Simulation summary

compound; symmetry; system; theory; result
PZn7; Fm-3m; -; HSE12; density of states within about 0.2 eV of the Fermi level 0.257 states/eV per atom
PdS2Ta; P-6m2; with the lattice vectors of VPdS2; LDA+SOC; "density of states within about 0.2 eV of the Fermi level 0.379 states/eV per atom; mean Fermi velocity 4.557 10⁵ m/s"
ordered IrIn0.5Ga0.5; P4/mmm; -; PBEsol; bulk modulus 219 GPa
Cu2VZn3; P4/mmm; -; LDA; formation energy -0.08 eV per atom